Computed values

We ran RPBE//r²SCAN+rVV10 on the reaction BuSH → SBu* + H* (by S-H scission, with the H going to the surface's O; BuSH = butanethiol) on O-precovered W(110) (θ = 0.5 ML, threefold hollows, 2×1 structure) (1.13 nm² supercell) (remark: r2SCAN+rVV10 missed its lab check on barriers) and found that its transition-state energy relative to the adsorbed state is 0.44 eV and its apparent barrier (transition state vs. separated reactants) is 0.47 eV.

When the reaction O-H* + O-Sn(NMe2)3* → (O)2Sn(NMe2)2* + HNMe2 (later ligand exchange; following O-H* + Sn(NMe2)4 → O-Sn(NMe2)3* + HNMe2; the grafted Sn is bonded to one O and one OH of the surface) on hydroxylated β-Ga₂O₃(010) surface (5.8 terminal OH nm⁻², 5.8 bridging OH nm⁻²) (1.37 nm² surface cell) is calculated with rev-vdW-DF2//r²SCAN+rVV10 (remark: r2SCAN+rVV10 missed its lab check on barriers; a higher saddle may lie on the way), the activation energy from the start of the reaction path is 0.22 eV, the reverse barrier height with respect to the products in their adsorbed state is 0.39 eV and the max(Ej − Ei) over all states i and later states j of the reaction path, including the desorbed state is 1.42 eV.

When the ligand transfer F* + HBr → Br* + HF, which hands Br to a top Al atom (originally bonded to 3 O and 3 F) on fluorinated α-Al₂O₃(0001), θ(F) = 15.3 nm⁻² (1.37 nm² surface cell) is calculated with HSE06-D3(BJ)//r²SCAN+rVV10 (remark: r2SCAN+rVV10 missed its lab check on barriers; a lower path may exist), the intrinsic barrier from the adsorbed state is 3.38 eV, the energy of the transition state relative to the isolated reactants is 3.17 eV, the backward barrier from an intermediate is 2.15 eV and the largest cumulative energy rise from any state to a later one on the reaction and desorption pathway is 3.38 eV.

When the reaction H2(g) + Cl* → H* + HCl(g) (exchange with a surface group; the two bonds swap partners) at a surface Ge atom next to Ge on Cl-covered Si(001)-2×1 (2.36 nm² cell) is calculated with r²SCAN+rVV10 (remark: not checked against measurements), the forward reaction barrier from the adsorbed state is 1.80 eV, the apparent activation energy (TS relative to the separated reactants) is 1.77 eV and the reverse barrier height with respect to the products in their adsorbed state is 1.44 eV.

When the reaction O-H* + HfCpCl3 → O-HfCl3* + CpH (HfCpCl3 = trichloro(cyclopentadienyl)hafnium) on methylated a-SiO₂ (SiOCH model) with 2.8 Si-CH₃ and 1.4 OH per nm² (1.45 nm² supercell) is calculated with rev-vdW-DF2//r²SCAN+rVV10 (remark: r2SCAN+rVV10 missed its lab check on barriers; one patch of a glass that a learned potential made; the slab may have a lower form), the transition-state energy relative to the adsorbed state is 1.07 eV and the apparent barrier (transition state vs. separated reactants) is 0.45 eV.

We ran r²SCAN+rVV10 on the reaction [C6H5O]* + MoCl5 → Cl* + [C6H5O]MoCl4* at a full inhibitor layer of phenol (bound by phenol → C6H5O* + ½ H2; 2.6 per nm²) on bare Mo(110) (1.54 nm² cell) (remark: not checked against measurements; the adsorbed precursor is ionized, so this holds only at about one per cell) and found that its transition-state energy relative to the adsorbed state is 0.72 eV.

When the reaction BCl3 → BCl2* + Cl* on H/Si(100)-(2×1) at one H per dimer atom (1.18 nm² supercell) is calculated with r²SCAN+rVV10 (remark: this method missed its lab check on barriers), the transition-state energy relative to the adsorbed state is 1.90 eV and the apparent barrier (transition state vs. separated reactants) is 1.64 eV.

When the reaction Hf(NEtMe)4 → Hf(NEtMe)3* + NEtMe* (with further changes of bonds; Hf(NEtMe)4 = tetrakis(ethylmethylamido)hafnium) on wurtzite CoO(0001) with 5.7 bridging OH per nm² (a model of cobalt's native oxide) (1.40 nm² cell) is calculated with r²SCAN+rVV10 (remark: this method missed its lab check on barriers; a higher saddle may lie on the way; includes a rearrangement of the surface), the transition-state energy relative to the adsorbed state is 0.97 eV.